First-principles data

DFT (PBE) predicts that RuNi$_2$Cd in No. 225 has a DOS near E$_F$ (about ±0.2 eV) of 1.370 states/eV per atom, a Fermi velocity averaged over the Fermi surface of 1.724 10⁵ m/s, a near-E$_F$ spin polarization of -56.87 % and a largest atomic spin magnetic moment of 1.311 μ_B.

DFT (PBEsol) gives KCuTeN$_2$ in No. 115 (remark: doubtful) a DOS near E$_F$ (about ±0.2 eV) of 0.423 states/eV per atom.

DFT (LDA) gives Ba$_2$ZrNbO$_6$ in No. 123 a DOS near E$_F$ (about ±0.2 eV) of 0.256 states/eV per atom.

WC gives FeMn$_3$ in No. 47 (remark: doubtful) a DOS near E$_F$ (about ±0.2 eV) of 1.551 states/eV per atom and a Fermi velocity averaged over the Fermi surface of 2.695 10⁵ m/s.

AM05 gives alpha-Zr in P63/mmc a DOS near E$_F$ (about ±0.2 eV) of 1.007 states/eV per atom, a Drude plasma energy ħω_p averaged over directions of 4.111 eV, an unscreened plasma energy in the basal plane of 3.925 eV, a Drude plasma frequency for light polarized along c of 4.458 eV, a bulk resistivity × MFP, directional mean of 12.62 10⁻¹⁶ Ω m² and a resistivity–mean free path product in the basal plane of 15.20 10⁻¹⁶ Ω m².

rev-vdW-DF2 gives ThLa in No. 221 a DOS near E$_F$ (about ±0.2 eV) of 2.166 states/eV per atom and a Fermi velocity averaged over the Fermi surface of 3.426 10⁵ m/s.

DFT (PBEsol) gives Zr$_2$N in No. 136 (uniaxial [001] strain of +3.6%) a DOS near E$_F$ (about ±0.2 eV) of 0.534 states/eV per atom, a strain energy E$_s$ of 19.14 meV per atom and a uniaxial tensile stress (negative in compression) of 10.59 GPa.

DFT (r2SCAN) predicts that ζ′-Au$_5$Sn has a DOS near E$_F$ (about ±0.2 eV) of 0.255 states/eV per atom.

DFT (r2SCAN) gives hexagonal dinickel silicide (under 6 GPa pressure) a DOS near E$_F$ (about ±0.2 eV) of 0.530 states/eV per atom.

PW91+SOC gives HfVN2 in P-6m2 a DOS near E$_F$ (about ±0.2 eV) of 0.440 states/eV per atom and a Fermi velocity averaged over the Fermi surface of 3.262 10⁵ m/s.

DFT (r2SCAN) predicts that Pd$_3$Au$_3$Sn$_2$ in No. 166 has a DOS near E$_F$ (about ±0.2 eV) of 0.346 states/eV per atom.

DFT (PBEsol) gives CuInAl in Fmmm a DOS near E$_F$ (about ±0.2 eV) of 0.357 states/eV per atom.